DFT results

tetragonal Sc₂MnFeAu₈ [I4/mmm, No. 139]
functional: HSE06
density of states N(E) averaged over approximately EF ± 0.4 eV: 0.299 states/eV per atom
electron spin polarization in an energy window around EF: 0.32 %
maximum site-projected spin moment: 4.541 μB